Simulation summary

r²SCAN predicts that antimony incorporated on the germanium sublattice (Sb_Ge) (site 1 of 3) in monoclinic Ge₅Te₆ in C2/m (1 in 15) has an average DOS within approximately ±0.4 eV of the Fermi level of 0.472 states/eV per atom.

HSE06 predicts that Co substituting for Ru in RuIr3 in P63/mmc (1 in 6) has an average DOS within approximately ±0.4 eV of the Fermi level of 0.804 states/eV per atom, a spin polarization around the Fermi energy of -2.18 %, a net spin magnetization integrated over the cell of 1.827 μB and a highest spin moment of any atom of 2.453 μB.

r²SCAN gives a neutral Sb vacancy (site 1 of 3) in Ba2Pd3AgSb4 in P-4m2 (30-atom cell) an average DOS within approximately ±0.4 eV of the Fermi level of 0.442 states/eV per atom.

GGA-PBEsol gives gallium incorporated on the tin sublattice (Ga_Sn) (next to 8 In and 4 Sn) in tetragonal Sn₅In₄ in I4/mmm (1 in 15) (remark: doubtful) an average DOS within approximately ±0.4 eV of the Fermi level of 0.460 states/eV per atom.

HSE06 gives CaMgAl in P-62m an average DOS within approximately ±0.4 eV of the Fermi level of 0.435 states/eV per atom.

HSE06 gives monoclinic Ru₆Pd in C2/m an average DOS within approximately ±0.4 eV of the Fermi level of 0.866 states/eV per atom.

HSE06 predicts that neutral antisite zinc on the magnesium sublattice (Zn_Mg) (next to 1 Ir, 3 Mg and 12 Zn) in trigonal Zn₈IrMg₃ in P3m1 (36-atom cell) has an average DOS within approximately ±0.4 eV of the Fermi level of 0.229 states/eV per atom.

GGA-PBEsol gives neutral antisite cobalt on the silver sublattice (Co_Ag) in rhombohedral Al₂AgCo₂ in R3m (35-atom cell) an average DOS within approximately ±0.4 eV of the Fermi level of 0.896 states/eV per atom, a spin polarization around the Fermi energy of -40.62 %, a net spin magnetization integrated over the cell of 12.85 μB and a highest spin moment of any atom of 1.501 μB.

r²SCAN gives a neutral V vacancy in NbVAl2 in P4/mmm (32-atom cell) an average DOS within approximately ±0.4 eV of the Fermi level of 0.577 states/eV per atom.

r2SCAN+SOC predicts that bismuth incorporated on the arsenic sublattice (Bi_As) in B1 InAs (1 in 16) (remark: doubtful) has an average DOS within approximately ±0.4 eV of the Fermi level of 0.498 states/eV per atom.

r²SCAN predicts that Ga substituting for V in Mg2VO4 in Fd-3m (1 in 4) has an average DOS within approximately ±0.4 eV of the Fermi level of 0.208 states/eV per atom, a spin polarization around the Fermi energy of 70.10 %, a net spin magnetization integrated over the cell of 2 μB and a highest spin moment of any atom of 0.785 μB.

r²SCAN gives rhombohedral Ir₄LaSe₈ in R3̄m an average DOS within approximately ±0.4 eV of the Fermi level of 0.438 states/eV per atom.

HSE06 predicts that a neutral tin vacancy (V_Sn) (site 1 of 4) in orthorhombic Sn₇Y₃ in Cmmm (30-atom cell) has an average DOS within approximately ±0.4 eV of the Fermi level of 0.325 states/eV per atom.

GGA-PBEsol predicts that a neutral Sc vacancy (next to 2 C and 1 O) in Sc8C3Se4O in R-3m (32-atom cell) has an average DOS within approximately ±0.4 eV of the Fermi level of 0.164 states/eV per atom.

GGA-PBEsol gives a neutral Ga-on-Cu antisite in Sc2CuGa2 in P4/mbm (30-atom cell) an average DOS within approximately ±0.4 eV of the Fermi level of 0.583 states/eV per atom.

GGA-PBEsol gives Au3Al in Fmmm (remark: doubtful: it relaxed to a cell whose proportions differ from the given one's by over 8%) an average DOS within approximately ±0.4 eV of the Fermi level of 0.277 states/eV per atom.

HSE06 gives a neutral aluminum vacancy (V_Al) in tetragonal AlPtO₄ in I4₁md (24-atom cell) an average DOS within approximately ±0.4 eV of the Fermi level of 0.366 states/eV per atom.

GGA-PBEsol gives tetragonal InPt₄Pd₄ in I4/mmm an average DOS within approximately ±0.4 eV of the Fermi level of 1.017 states/eV per atom, a G_VRH of 68.03 GPa, a modulus of elasticity (Hill average) of 185.4 GPa, a single-crystal elastic constant C11 of 319.4 GPa, a single-crystal elastic constant C12 of 153.9 GPa and a single-crystal elastic constant C13 of 200.3 GPa.

r²SCAN predicts that nitrogen incorporated on the carbon sublattice (N_C) (site 5 of 7) in rhombohedral Nb₃TaTi₃C₇ in R3m (4.76% N) has an average DOS within approximately ±0.4 eV of the Fermi level of 0.293 states/eV per atom.

r²SCAN gives neutral antisite copper on the zirconium sublattice (Cu_Zr) (8-fold site) in rhombohedral Cu₃RhZr₄ in R3̄m (32-atom cell) an average DOS within approximately ±0.4 eV of the Fermi level of 0.802 states/eV per atom.

HISS gives silver incorporated on the iridium sublattice (Ag_Ir) in orthorhombic Ir₂Ti₃Si₃ in Cmcm (1 in 12) an average DOS within approximately ±0.4 eV of the Fermi level of 0.416 states/eV per atom.

r²SCAN gives orthorhombic AlZnAu₂La in F222 an average DOS within approximately ±0.4 eV of the Fermi level of 0.596 states/eV per atom, a G_VRH of 16.50 GPa, a modulus of elasticity (Hill average) of 46.88 GPa, a VRH Poisson's ratio of 0.420, a longitudinal acoustic velocity (polycrystalline average) of 3.483 km/s and a transverse sound velocity v_t of the polycrystalline aggregate of 1.292 km/s.

rev-vdW-DF2 predicts that nitrogen incorporated on the selenium sublattice (N_Se) in tetragonal Ti₅Se₄ in I4/m (1 in 12) has an average DOS within approximately ±0.4 eV of the Fermi level of 0.783 states/eV per atom.

r2SCAN+rVV10 predicts that tetragonal In₈CuAgNi₂ in P422 has an average DOS within approximately ±0.4 eV of the Fermi level of 0.421 states/eV per atom.

HSE06 predicts that aluminum incorporated on the indium sublattice (Al_In) in trigonal In₃RhLa₃Si₂ in P31m (1 in 9) has an average DOS within approximately ±0.4 eV of the Fermi level of 0.286 states/eV per atom.

LDA predicts that Bi substituting for Nb (next to 3 C) in Nb4Al2CN in P-3m1 (1 in 16) has an average DOS within approximately ±0.4 eV of the Fermi level of 0.430 states/eV per atom.

TPSS gives monoclinic ordered MgMo₀.₅W₀.₅Se₄ in P2 an average DOS within approximately ±0.4 eV of the Fermi level of 0.362 states/eV per atom.

r²SCAN gives a neutral platinum vacancy (V_Pt) (site 4 of 5) in triclinic Cu₃Pt₅ in P1 (24-atom cell) an average DOS within approximately ±0.4 eV of the Fermi level of 0.831 states/eV per atom.

HISS gives a neutral oxygen interstitial defect (Oᵢ) in cubic AgCo₄Nb in F4̄3m (24-atom cell) an average DOS within approximately ±0.4 eV of the Fermi level of 0.273 states/eV per atom, a spin polarization around the Fermi energy of 0.90 %, a net spin magnetization integrated over the cell of 24 μB and a highest spin moment of any atom of 2.129 μB.

SCAN predicts that neutral antisite platinum on the tin sublattice (Pt_Sn) in tetragonal SnGaPt₄ in P4/mmm (24-atom cell) has an average DOS within approximately ±0.4 eV of the Fermi level of 0.482 states/eV per atom.

r2SCAN+D3(BJ) gives orthorhombic Ti₆TeSe₅ in Cmm2 an average DOS within approximately ±0.4 eV of the Fermi level of 0.650 states/eV per atom and an energy of mixing ΔE_mix (reference states: TiTe and TiSe, both in space group P4/nmm) of 8.710 meV atom⁻¹.

GGA-PBEsol gives Nb3Rh in Fm-3m an average DOS within approximately ±0.4 eV of the Fermi level of 0.740 states/eV per atom.